DFT results

PBEsol on r2SCAN geometries gives osmium impurity atoms dissolved in cubic TiC (Fm3̄m) (chemical potentials bounded by the elemental phases or spontaneous vacancy formation, competing compounds not considered) (remark: the same calculation in r2SCAN missed its lab check; this route is in doubt) an equilibrium activation energy for diffusion by the Ti vacancy mechanism, relative to its most stable site (Ti-rich limit) of 10.46 eV, an activation energy for C-vacancy-mediated diffusion at equilibrium under Ti-rich conditions, referenced to the most stable site of 5.47 eV, an activation energy for Ti-vacancy-mediated diffusion at equilibrium under C-rich conditions, referenced to the most stable site of 9.80 eV and an equilibrium activation energy for diffusion by the C vacancy mechanism, relative to its most stable site (C-rich limit) of 7.48 eV.
optB86b-vdW on r2SCAN geometries gives scandium impurity atoms dissolved in orthorhombic TiSi₂ (Fddd) (chemical potentials bounded by the elemental phases or spontaneous vacancy formation, competing compounds not considered) (remark: the same calculation in r2SCAN missed its lab check; this route is in doubt) an equilibrium activation energy for diffusion by the Ti vacancy mechanism, relative to its most stable site (Ti-rich limit) of 8.14 eV and an activation energy for Ti-vacancy-mediated diffusion at equilibrium under Si-rich conditions, referenced to the most stable site of 5.99 eV.
PBEsol on r2SCAN geometries gives dissolved K in TiN (Fm-3m) (rich limits set by the pure elements or spontaneous vacancies, ignoring other compounds) (remark: the same calculation in r2SCAN missed its lab check) an equilibrium activation energy for diffusion by the Ti vacancy mechanism, relative to its most stable site (Ti-rich limit) of 6.26 eV and an activation energy for Ti-vacancy-mediated diffusion at equilibrium under N-rich conditions, referenced to the most stable site of 3.72 eV.
DFT (r2SCAN) gives scandium impurity atoms dissolved in tetragonal Ti₂N (P4₂/mnm) (chemical potentials bounded by the elemental phases or spontaneous vacancy formation, competing compounds not considered) (remark: this method missed its lab check) an equilibrium activation energy for diffusion by the Ti vacancy mechanism, relative to its most stable site (Ti-rich limit) of 6.19 eV and an activation energy for Ti-vacancy-mediated diffusion at equilibrium under N-rich conditions, referenced to the most stable site of 3.98 eV.
RPBE on r2SCAN geometries gives rhodium impurity atoms dissolved in orthorhombic TiSi (Pnma) (chemical potentials bounded by the elemental phases or spontaneous vacancy formation, competing compounds not considered) (remark: the same calculation in r2SCAN missed its lab check) an equilibrium activation energy for diffusion by the Ti vacancy mechanism, relative to its most stable site (Ti-rich limit) of 7.59 eV and an activation energy for Ti-vacancy-mediated diffusion at equilibrium under Si-rich conditions, referenced to the most stable site of 4.24 eV.
PBEsol on r2SCAN geometries predicts that niobium impurity atoms dissolved in hexagonal Ti₅Si₃ (P6₃/mcm) (chemical potentials bounded by the elemental phases or spontaneous vacancy formation, competing compounds not considered) (remark: the same calculation in r2SCAN missed its lab check) has an equilibrium activation energy for diffusion by the Ti vacancy mechanism, relative to its most stable site (Ti-rich limit) of 6.05 eV and an activation energy for Ti-vacancy-mediated diffusion at equilibrium under Si-rich conditions, referenced to the most stable site of 4.71 eV.
optB86b-vdW on r2SCAN geometries predicts that zinc impurity atoms dissolved in cubic RuTi (Pm3̄m) (chemical potentials bounded by the elemental phases or spontaneous vacancy formation, competing compounds not considered) (remark: the same calculation in r2SCAN missed its lab check; may not be converged with the cell's size; this route is in doubt) has an activation energy for Ti-vacancy-mediated diffusion at equilibrium under Ru-rich conditions, referenced to the most stable site of 4.88 eV and an equilibrium activation energy for diffusion by the Ti vacancy mechanism, relative to its most stable site (Ti-rich limit) of 7.38 eV.